First-principles data

We ran r²SCAN on S trapped at a vacancy of Mo in MoN (Pnma) (S next to 5 Mo and 4 N, host N displaced off the lattice sites) and found that its partial charge on sulfur from Bader analysis is -0.87 e and its V<sub>Bader</sub>(S) is 15.1 Å3.
When an S atom (bonded to 2 H, and to Hf of the surface) of intact adsorbed H2S on amorphous HfO<sub>2</sub> with 6.7 F atoms/nm² (coverage 0.84 per nm²) is calculated with r²SCAN on r²SCAN+rVV10 geometries (remark: one small patch, and a learned potential made the glass; the surface is metastable, as it has a lower form), the Bader charge on S in the ground state is 0.06 e, the final-state Bader charge of S, including the core-hole charge is -0.02 e and the change in adsorbate Bader electron population from the ground state to the core-hole state (overestimates electron transfer) is 0.15.
When substitutional Re on the Mo site adjacent to a Mo vacancy in 2H-MoS<sub>2</sub> (2H polytype, at the measured lattice, charge -1) is calculated with r²SCAN, the ⟨q<sub>Bader</sub>⟩ over 2 S atoms at 1.3 Å from the defect centre is -0.19 e, the ⟨q<sub>Bader</sub>⟩ over 2 S atoms at 2.8 Å from the defect centre is -0.58 e, the Bader charge on a single Mo atom at 2.9 Å from the defect centre is 1.21 e, the ⟨q<sub>Bader</sub>⟩ over 2 S atoms at 3.0 Å from the defect centre is -0.59 e, the ⟨q<sub>Bader</sub>⟩ over 2 S atoms at 3.6 Å from the defect centre is -0.59 e and the ⟨q<sub>Bader</sub>⟩ over 2 S atoms at 3.8 Å from the defect centre is -0.58 e.
When S bound to a monovacancy in Pt (Fm-3m) (S next to 8 Pt) is calculated with r²SCAN (remark: run without spin, though r2SCAN would give the crystal moments), the partial charge on sulfur from Bader analysis is -0.01 e and the V<sub>Bader</sub>(S) is 13.0 Å3.
When a surface S atom (bonded to 3 Zn, and to Zn of the adsorbate; 2.0 Å below the adsorbate-free surface's top heavy atom) beside the adsorbed product of the step S-H* + ZnEt2 → S-ZnEt* + C2H6 on zinc-blende ZnS(110) with one H<sub>2</sub>S per top-layer Zn, one third dissociated to SH + H (coverage 0.82 per nm²) is calculated with r²SCAN on r²SCAN+rVV10 geometries (remark: the surface is metastable, as it has a lower form; the product may have lower forms), the Bader charge on S in the ground state is -0.95 e and the final-state Bader charge of S, including the core-hole charge is -0.62 e.
When an S atom (bonded to O and Al of the surface) of adsorbed atomic S on pristine α-Al<sub>2</sub>O<sub>3</sub>(0001) (coverage 0.73 per nm²) is calculated with r²SCAN on r²SCAN+rVV10 geometries, the Bader charge on S in the ground state is -0.30 e.